DFT results

crystalline Nb<sub>3</sub>W gate on amorphous HfO<sub>2</sub>, interfacial oxygen 7 nm⁻²
functional: r2SCAN
remark: a learned potential made the glass; this method failed its lab check
effective work function: 4.186 eV

interstitial Cl at the MoSi<sub>2</sub>(110)/Si(111) interface, incorporated dose: 1.95x10^14 at/cm2
functional: HSE06
remark: another sort of site lies lower; a nearly equal site gives another shift; a lone dopant may differ; an idealized interface; the same calculation in r2SCAN failed its lab check
shift of the electron barrier (doped less clean): 0.11 eV